Calculated properties

We ran HSE06 on r2SCAN geometries on an O atom (bonded to 2 In and 1 Zn at 1.94 to 2.13 Å) in amorphous In-Ga-Zn oxide (In:Ga:Zn = 5:1:6) (defect-free, quenched sample 7) (remark: such values missed their lab check; a learned potential made the glass) and found that its C_Q(¹⁷O) is 4.77 MHz.
When an O atom (bonded to 3 Ga; 3.85 Å from the defect) at interstitial H (charge -1; as a hydroxyl; nearest metals Ga at 2.5 Å, Ga at 2.5 Å, Ga at 2.6 Å, Ga at 2.6 Å and Ga at 3.0 Å) in amorphous indium gallium oxide with an atomic In:Ga ratio of 1:5 is calculated with r2SCAN (remark: such values missed their lab check; a learned potential made the glass; metals trap two of the electrons, and in HSE06 such forms are almost never as stable as charge +1), the C_Q(¹⁷O) is 3.29 MHz and the asymmetry parameter η of the electric field gradient tensor is 0.61.
When an O atom (bonded to 2 Ga and 1 Zn; 3.89 Å from the defect) at interstitial H (charge -1; as a hydroxyl; nearest metals Zn at 2.5 Å, Ga at 2.7 Å, In at 2.7 Å, Zn at 2.7 Å and In at 2.9 Å) in amorphous In-Ga-Zn-O (In:Ga:Zn = 3:1:1) is calculated with LAK on r2SCAN geometries (remark: such values missed their lab check; a learned potential made the glass; it may ionize in a larger cell; metals trap two of the electrons, and in HSE06 such forms are almost never as stable as charge +1), the C_Q(¹⁷O) is 5.41 MHz.
When an O atom (bonded to 2 In and 2 Zn; 2.83 Å from the defect) at an O vacancy (charge +2; the missing O was bonded to 2 In and 1 Zn; nearest metals Zn at 2.3 Å, In at 2.3 Å, In at 2.8 Å, In at 3.1 Å and In at 3.2 Å) in amorphous In-Ga-Zn-O (In:Ga:Zn = 2:1:3) is calculated with HSE06 on r2SCAN geometries (remark: such values missed their lab check; a learned potential made the glass), the C_Q(¹⁷O) is 4.17 MHz.
We ran HSE06 on r2SCAN geometries on an O atom (bonded to 2 In, 1 Ga and 1 Zn; 2.84 Å from the defect) at an O vacancy holding two H (charge 0; as two H on metals; the missing O was bonded to 3 In and 1 Zn; nearest metals In at 2.0 Å, Zn at 2.1 Å, In at 2.2 Å, In at 2.3 Å and Zn at 3.6 Å) in amorphous In-Ga-Zn oxide (In:Ga:Zn = 2:1:2) (remark: such values missed their lab check; a learned potential made the glass) and found that its C_Q(¹⁷O) is -3.81 MHz.
When an O atom (bonded to 2 In and 1 Ga; 2.78 Å from the defect) at an O vacancy holding two H (charge +2; as one H on metal and a hydroxyl; the missing O was bonded to 2 In and 1 Ga; nearest metals Ga at 1.8 Å, In at 2.3 Å, In at 2.9 Å, In at 3.7 Å and Ga at 3.7 Å) in amorphous indium gallium oxide with an atomic In:Ga ratio of 1:1 is calculated with LAK on r2SCAN geometries (remark: such values missed their lab check; a learned potential made the glass), the C_Q(¹⁷O) is 5.60 MHz.
When an O atom (bonded to 1 In and 2 Zn; to 2 In and 2 Zn without the defect; 3.45 Å from the defect) at an O vacancy with one H 3.7 Å away (charge -1; as H on metal; the missing O was bonded to 1 In and 2 Zn; the metals nearest to the vacant site are Zn at 1.7 Å, In at 1.8 Å, Zn at 1.8 Å, Zn at 3.0 Å and In at 3.4 Å) in amorphous indium zinc oxide with an atomic In:Zn ratio of 2:1 is calculated with r2SCAN (remark: such values missed their lab check; a learned potential made the glass; it may ionize in a larger cell; metals trap two of the electrons, and in HSE06 such forms are almost never as stable as charge +1), the C_Q(¹⁷O) is 5.37 MHz and the asymmetry parameter η of the electric field gradient tensor is 0.85.
We ran LAK on r2SCAN geometries on an O atom (bonded to 4 Zn; 2.55 Å from the defect) at an O vacancy (charge +2; the missing O was bonded to 1 In and 3 Zn; nearest metals Zn at 1.9 Å, Zn at 2.3 Å, In at 2.3 Å, Zn at 2.6 Å and Zn at 2.9 Å) in amorphous indium zinc oxide with an atomic In:Zn ratio of 1:2 (remark: such values missed their lab check; a learned potential made the glass) and found that its C_Q(¹⁷O) is 3.16 MHz.
We ran LAK on r2SCAN geometries on an O atom (neighbours Ga at 1.87 Å (which has 4 O), Zn at 1.97 Å (4 O), Zn at 2.08 Å (4 O), Ga at 2.10 Å (5 O); 2.49 Å from the defect) at interstitial H (charge -1; as H on metal; nearest metals Ga at 1.7 Å, Zn at 1.8 Å, Ga at 2.8 Å, Ga at 3.0 Å and Ga at 3.1 Å) in amorphous In-Ga-Zn oxide (In:Ga:Zn = 1:4:1) (remark: such values missed their lab check; a learned potential made the glass; usually not the lowest form at this charge) and found that its C_Q(¹⁷O) is -2.64 MHz and its asymmetry parameter η of the electric field gradient tensor is 0.31.
When an O atom (bonded to 1 In and 3 Zn; 2.80 Å from the defect) at an O vacancy holding one H (charge -1; as H on metal; the missing O was bonded to 1 In and 3 Zn; nearest metals Zn at 2.2 Å, Zn at 2.2 Å, Zn at 2.2 Å, In at 2.3 Å and Zn at 2.7 Å) in amorphous indium zinc oxide with an atomic In:Zn ratio of 1:1 is calculated with HSE06 on r2SCAN geometries (remark: such values missed their lab check; a learned potential made the glass; it may ionize in a larger cell; metals trap two of the electrons, and in HSE06 such forms are almost never as stable as charge +1; the sign means little, as η is near 1), the C_Q(¹⁷O) is -2.75 MHz.
When an O atom (bonded to 1 In, 1 Ga and 2 Zn; 2.74 Å from the defect) at interstitial H (charge -1; as H on metal; nearest metals Ga at 1.7 Å, Zn at 1.7 Å, Zn at 2.7 Å, Ga at 3.3 Å and Ga at 3.3 Å) in amorphous InGaZnO4 is calculated with LAK on r2SCAN geometries (remark: such values missed their lab check; a learned potential made the glass; usually not the lowest form at this charge; includes a lasting rearrangement of the glass), the C_Q(¹⁷O) is 1.14 MHz.
When an O atom (bonded to 1 In and 2 Ga; 1.73 Å from the defect) at an O vacancy holding two H (charge +2; as one H on metal and a hydroxyl; the missing O was bonded to 1 In and 2 Ga; nearest metals Ga at 1.8 Å, In at 2.2 Å, Ga at 2.5 Å, Ga at 3.4 Å and Ga at 3.8 Å) in amorphous In-Ga-Zn-O (In:Ga:Zn = 2:3:1) is calculated with r2SCAN (remark: such values missed their lab check; a learned potential made the glass), the C_Q(¹⁷O) is -3.40 MHz and the asymmetry parameter η of the electric field gradient tensor is 0.47.
We ran r2SCAN on an O atom (bonded to 2 In and 1 Ga; 3.11 Å from the defect) at an O vacancy holding one H (charge +1; as H on metal; the missing O was bonded to 3 In and 1 Ga; nearest metals In at 2.1 Å, In at 2.3 Å, In at 2.3 Å, Ga at 2.4 Å and Ga at 3.7 Å) in amorphous In-Ga-Zn-O (In:Ga:Zn = 3:2:1) (remark: such values missed their lab check; a learned potential made the glass) and found that its C_Q(¹⁷O) is 5.24 MHz and its asymmetry parameter η of the electric field gradient tensor is 0.20.
We ran r2SCAN on an O atom (bonded to 4 Zn at 1.91 to 2.08 Å) in amorphous Ga-Zn oxide (Ga:Zn = 1:5) (defect-free, quenched sample 3) (remark: such values missed their lab check; a learned potential made the glass) and found that its C_Q(¹⁷O) is -2.66 MHz and its asymmetry parameter η of the electric field gradient tensor is 0.58.
We ran r2SCAN on an O atom (neighbours Ga at 1.80 Å (which has 4 O), Ga at 1.82 Å (4 O), In at 2.20 Å (6 O); 2.54 Å from the defect) at an O vacancy (charge +2; the missing O was bonded to 1 In and 2 Ga; nearest metals Ga at 2.6 Å, In at 2.7 Å, In at 2.9 Å, Ga at 2.9 Å and Ga at 3.5 Å) in amorphous indium gallium oxide with an atomic In:Ga ratio of 2:1 (remark: such values missed their lab check; a learned potential made the glass; includes a lasting rearrangement of the glass) and found that its C_Q(¹⁷O) is 5.28 MHz and its asymmetry parameter η of the electric field gradient tensor is 0.29.
When an O atom (bonded to 4 In; 3.72 Å from the defect) at an O vacancy (charge 0; the missing O was bonded to 3 In and 1 Zn; nearest metals In at 2.0 Å, In at 2.2 Å, In at 2.5 Å, Zn at 3.3 Å and In at 3.5 Å) in amorphous indium zinc oxide with an atomic In:Zn ratio of 5:1 is calculated with LAK on r2SCAN geometries (remark: such values missed their lab check; a learned potential made the glass; it may ionize in a larger cell), the C_Q(¹⁷O) is -2.18 MHz.